DFT results

an O vacancy near the interface of SiO2 on GaN(1-100), 0.7 Å into the amorphous SiO2 from interface 1, at a site bonded to 1 Ga + 1 Si by HSE06 (remark: one site in one model) → total spin magnetisation in charge state +1 1 μ_B, closest Si···Ga approach across the vacancy at charge state +1 3.50 Å, largest local magnetic moment by Hirshfeld analysis, on Ga, charge state +1 0.50 μ_B
an O vacancy near the interface of SiO2 on the polar faces of Al0.25Ga0.75N, 4.7 Å into the amorphous SiO2 from interface 2, the N face, (000-1), of Al0.25Ga0.75N against SiO2, at a site bonded to 2 Si by HSE06 (remark: one site in one model; its rebonding leaves an atom further out short of a bond) → total spin magnetisation in charge state +2 0.00 μ_B, shortest Si···Si separation across the vacancy, charge state +2 4.65 Å
O dangling bond (backed by one Si) with added F near the interface of SiO2 on Si(001) (model 3), 5.4 Å into the amorphous SiO2 from interface 1 by HSE06 (remark: one site in one model) → total spin magnetisation in charge state 0 0.00 μ_B, length of the shortest bond formed by the F atom, with O, charge state 0 1.419 Å, intrinsic atomic orbital (IAO) partial charge of F in charge state 0 -0.14 e
N on Te's site beside N on Te's site in the same plane in free-standing monolayer 2H-MoTe2 by HSE06 (remark: such sites, shapes and spins missed their lab check) → net magnetic moment from spin at q = +1 1 μ_B, net magnetic moment from spin at q = 0 0.0 μ_B, net magnetic moment from spin at q = -1 1 μ_B, net magnetic moment from spin at q = -2 0.0 μ_B
substitutional nitrogen (N_O) near the interface in an amorphous HfO2-on-InGaZn4O7 stack, both layers amorphous, 6.5 Å into the amorphous InGaZn4O7 from interface 2, at a site bonded to 1 Ga + 1 In + 2 Zn by HSE06 (remark: one site in one model) → total spin magnetisation in charge state +4 1 μ_B, length of the shortest bond formed by the N atom, with O, charge state +4 1.134 Å, intrinsic atomic orbital (IAO) partial charge of N in charge state +4 0.17 e, largest local magnetic moment by Hirshfeld analysis, on N, charge state +4 0.53 μ_B
C_O-H complex near the a-HfO2/a-InGaZnO4 interface, 0.9 Å into the amorphous InGaZnO4 from interface 1 by HSE06 (remark: one site in one model) → total spin magnetisation in charge state -1 0.00 μ_B
B_C–H complex near the interface between SiO2 and the polar faces of 4H-SiC, 1.3 Å into the 4H-SiC from interface 1, the Si face, (0001), of 4H-SiC against SiO2 by HSE06 (remark: one site in one model; its depth differs with its charge) → total spin magnetisation in charge state +1 1 μ_B, largest local magnetic moment by Hirshfeld analysis, on B, charge state +1 0.29 μ_B
substitutional indium (In_Al) near the interface in an amorphous Al2O3-on-InGaZn4O7 stack, both layers amorphous, 0.9 Å into the amorphous Al2O3 from interface 2, at a site bonded to 5 O by HSE06 (remark: one site in one model) → total spin magnetisation in charge state 0 0.00 μ_B, length of the shortest bond formed by the In atom, with O, charge state 0 2.012 Å, intrinsic atomic orbital (IAO) partial charge of In in charge state 0 1.24 e
an O vacancy with added H near the interface of Al-doped HfO2/SiO2 on Si(001), 0.5 Å into the amorphous SiO2 from interface 2, the first interface of SiO2 with HfO2 by HSE06 (remark: one site in one model) → total spin magnetisation in charge state +1 0.00 μ_B, length of the shortest bond formed by the H atom, with Si, charge state +1 1.468 Å, intrinsic atomic orbital (IAO) partial charge of H in charge state +1 -0.18 e
S added to a Ga dangling bond backed by two As and one O, near the interface between Al2O3 and the cation-terminated (001) face of In0.5Ga0.5As, 0.4 Å into the In0.5Ga0.5As from interface 1, the upper cation-terminated (001) face of In0.5Ga0.5As against Al2O3 by HSE06 (remark: one site in one model; the passivant also bonds to other atoms) → total spin magnetisation in charge state +1 0.00 μ_B, length of the shortest bond formed by the S atom, with Ga, charge state +1 2.233 Å, intrinsic atomic orbital (IAO) partial charge of S in charge state +1 -0.28 e
N vacancy near the interface of SiO2 on Si3N4 (model 2), 2.2 Å into the amorphous Si3N4 from interface 2, at a site bonded to 3 Si by HSE06 (remark: one site in one model) → total spin magnetisation in charge state 0 1 μ_B, shortest Si···Si separation across the vacancy, charge state 0 2.43 Å, largest local magnetic moment by Hirshfeld analysis, on Si, charge state 0 0.52 μ_B